Calculated properties

Q: What does HSE06 ΔSCF give for a Si atom (bonded to 2 O at 1.60 to 1.62 Å, 1 H at 1.65 Å and 1 Si at 2.26 Å; bonded to the added H; 0.5 Å into the amorphous SiO2 from the interface) at interstitial H (charge +1; 0.2 Å into the Si from the interface) in a stack of SiO2 on Si(001) (model 2) (remark: atoms' shifts narrowly missed their lab check; one small model of the interface; includes a wider rearrangement of the stack; atoms move off their sites; the frozen core made Si's shifts 12% too large in test molecules)?
A: The Si 2p core-level shift (CLS) referenced to the same atom in the defect-free cell is 1.23 eV.

Q: What does r2SCAN+rVV10 give for the band of the rock of CH3 bonded to C (mixed with the rock of CH2 bonded to C and N; the 3rd highest in wavenumber of 3 such; one mode per cell) at the reacting site after the step O-H* + Hf(NEtMe)4 → O-Hf(NEtMe)3* + HNEtMe on SiO2(101) (α-cristobalite, 4.9 single silanols/nm²) (cell area 1.6 nm²) (remark: not checked against measurements; the product may have lower forms)?
A: The integrated IR absorption intensity per cell, polarised along the surface normal is 1.6 km/mol.

Task: estimate the DFT-PBEsol result for polar orthorhombic (Pca21) ZrO2 with Tb on 6.25% of the cation sites and compensating vacancies on 1.56% of the O sites (stress-free, one quasi-random Zr30Tb2O63 cell, single domain, axis 1 the long one and 3 along the polarization as counted from fluorite) (remark: not checked against measurements).
Answer: stiffness matrix element C44 71 GPa, stiffness matrix element C55 73 GPa and stiffness matrix element C66 106 GPa

Task: estimate the transition-state theory on optB88-vdW//r2SCAN+rVV10 result for MoCl5 adsorbed on a full inhibitor layer of butylphosphonic acid (bound by BuPO3H2 → PC4H10O3* + ½ H2; 5.7 per nm²), less one molecule per cell, on bare Ru(0001) surface (supercell area 1.57 nm², p_gas = 10 Pa) (remark: not checked against measurements; each molecule is taken to wait as the bound ion; the adsorbed precursor is ionized, so this holds only at about one per cell; the reference layer relaxed to a lower form; with estimated vibrations).
Answer: log10(equilibrium coverage) of the molecularly adsorbed species at 400 °C, as a fraction of sites and with reactions neglected -0.1